Computed values

Within LDA, Li2NbOsO6 [R3] (+2.4% biaxial strain in the (0001) plane) is found to have an electronic density of states near the Fermi level (within about 0.2 eV) of 0.553 states/eV per atom, a ΔE vs. the undeformed cell of 6.609 meV per atom and an avg. in-plane stress (+ = tension) of 4.621 GPa.